Simulation summary

[PBEsol] Y2Zr2N3 [C2/m], (001) facet, 5.5 Å film: density of states within about 0.2 eV of the Fermi level = 0.968 states/eV per atom
[PBEsol] Ti2Nb3N5 [I4/mmm], (110) surface, 4.3 Å film: surface energy = 1.39 J/m²